Computed values

Compound & Symmetry & System & Method & Magnetic moment per atom [μB per atom] \\
\hline
Ca2RuO4 & Cmce, #64 & under an applied pressure of 8 GPa & GGA-PBEsol & 0.14 \\